Task: estimate the HSE06+SOC result for holes in Cs2In3 (I4/mmm).
Answer: highest power factor over relaxation time (with a coefficient of at least 100 microvolt per K, 900 K) 15 ×10¹⁰ W/(m K² s)